[ωB97X-D3(BJ)] gaseous Mo(NtBu)2Cl2⁻, doublet, anion of: bis(tert-butylimido)dichloromolybdenum: N–Mo–N angle = 113 deg